Simulation summary

formula & symmetry & functional & result \\
\hline
Eu2Y2Se5 & C2/m & DFT (r2SCAN) & enthalpy of formation -2.25 eV/atom \\
cubic Sc$_{8}$MnRh$_{7}$ & Pm$\bar{3}$m, No. 221 & DFT (r2SCAN) & maximum on-site magnetic moment 3.91 μB; μ$_{0M}$ 0.16 T; Fermi-level spin polarization magnitude 11 %; E(lowest non-FM order) − E(FM) 34 meV per magnetic atom \\